{"compound": "hydroxyl-covered monoclinic HfO2(001) with a bridging OH density of 7.6 × 10¹⁴ cm⁻²", "system": "surface Hf atom (bonded to 6 O, and to F of the adsorbate; 1.2 Å below the adsorbate-free surface's top heavy atom) beside intact adsorbed hexafluoroacetylacetone (enol), adsorption density 0.95 nm⁻²", "method": "HSE06 ΔSCF on r2SCAN+rVV10 geometries", "remark": "its lab check passed, but had no case like this; its calibration, in a metal, may not carry over; at best metastable, as a reacted form is lower; less sure for a transition metal in a compound", "core-level Hf 4f7/2 binding energy (from the vacuum level of the adsorbate-free surface, calibrated to one measured line) [eV]": 21.97}